orthorhombic ZnSiN₂(010)/orthorhombic AlGaN₂(100) [wurtzite (11-20)] interface, lattice match 3 | r²SCAN+rVV10 | interfacial work of separation 4.79 J/m^2 | shortest distance across the interface 1.78 Å | interface dipole 0.673 eV
Cd2SnGeN4 (I-4) | r2SCAN | bulk modulus B 146 GPa
Rh(001) on CaSnO3(001) (orthorhombic perovskite structure) | r²SCAN+rVV10 with HSE06 band edges | n-type Schottky barrier 1.29 eV
cubic HfIr₃(100)/cubic CaS(100) interface, lattice match 2 | r²SCAN+rVV10 (remark: this method failed a lab check: work of separation) | interfacial work of separation 1.80 J/m^2
tetragonal MgF₂(110)/tetragonal AgAlSe₂(101) heterojunction | r²SCAN+rVV10 with HSE06 band edges | VBO (MgF₂ relative to AgAlSe₂) -5.99 eV | CBO (MgF₂ relative to AgAlSe₂) 1.32 eV
cubic Li₂O(111)/tetragonal Bi₂O₂Se(101) interface, lattice match 2 | r²SCAN+rVV10 | interfacial work of separation 0.627 J/m^2 | shortest distance across the interface 1.93 Å | interface dipole -1.28 eV
Hf2ReZn (Fm-3m) | r2SCAN | bulk modulus B 170 GPa
cubic Co₂FeAl(100)/rhombohedral CuAlO₂(011̄2) interface | r²SCAN+rVV10 (remark: this method failed a lab check: work of separation) | interfacial work of separation 1.73 J/m^2
cubic CdF₂(110)/orthorhombic BaSiO₃(001) interface | r²SCAN+rVV10 | interfacial work of separation 1.18 J/m^2 | shortest distance across the interface 2.16 Å | interface dipole 0.606 eV
trigonal La₂O₃(011̄1)/trigonal Pr₂O₃(011̄1) heterojunction | r²SCAN+rVV10 with HSE06 band edges (remark: 4f levels left out) | VBO (La₂O₃ relative to Pr₂O₃) 0.0113 eV | CBO (La₂O₃ relative to Pr₂O₃) 0.0896 eV
hexagonal Ti(101̄1) on orthorhombic V₂MoO₈(010) | r²SCAN+rVV10 with HSE06 band edges (remark: this method failed a lab check: a barrier's change between two metals on one substrate) | n-type Schottky barrier -0.119 eV | p-type Schottky barrier 2.07 eV
cubic SrF₂(110)/cubic KMgF₃(100) heterojunction | r²SCAN+rVV10 with HSE06 band edges | VBO (SrF₂ relative to KMgF₃) -0.414 eV | CBO (SrF₂ relative to KMgF₃) -1.14 eV
BeZnGe2As4 (I-4) | r2SCAN | heat of formation -0.23 eV/atom
tetragonal TiMnN₂ (P4/mmm, tetragonal) | r2SCAN | net magnetization 0.00 Bohr magnetons per atom
Be3Hf on amorphous HfO2 | r2SCAN (remark: a learned potential made the glass) | vacuum work function of the separated metal slab 3.90 eV | unrelaxed W_sep 3.52 J/m^2
orthorhombic YF₃(010)/cubic C(110) heterojunction | r²SCAN+rVV10 with HSE06 band edges | VBO (YF₃ relative to C) -3.84 eV
tetragonal LaOBr(001)/tetragonal TmOI(001) interface | r²SCAN+rVV10 | interfacial work of separation 0.177 J/m^2 | shortest distance across the interface 3.70 Å | interface dipole 0.0515 eV
cubic SrF₂(110)/tetragonal BaWO₄(001) interface | r²SCAN+rVV10 | interfacial work of separation 0.682 J/m^2 | shortest distance across the interface 2.49 Å | interface dipole -0.895 eV
cubic BaO(100)/orthorhombic Bi₂MoO₆(110) interface, lattice match 2 | r²SCAN+rVV10 | interfacial work of separation 0.813 J/m^2 | shortest distance across the interface 2.10 Å | interface dipole -1.66 eV
orthorhombic Hf₃CP (Cmcm, orthorhombic) | r2SCAN | bulk modulus B 180 GPa
cubic Au(100)/cubic Ge(100) interface | r²SCAN+rVV10 | shortest distance across the interface 2.52 Å | interface dipole 0.531 eV
trigonal MgCl₂(0001)/cubic ZnSe(110) heterojunction | r²SCAN+rVV10 with HSE06 band edges | VBO (MgCl₂ relative to ZnSe) -2.82 eV | CBO (MgCl₂ relative to ZnSe) 1.84 eV
C16 NiZr₂ (I4/mcm, tetragonal) | r2SCAN | bulk modulus B 123 GPa [experimental value: bulk modulus 119 GPa (CuAl2 type (C16), extrapolated to 0 K)]
trigonal GaZn₂Tb₃ (P3̄m1, trigonal) | r²SCAN+rVV10 | work of adhesion to Cu(111) (r2SCAN+rVV10) 2.91 J/m^2 | adhesion-to-cohesion ratio for contact with copper (111) at the r²SCAN-rVV10 level 0.78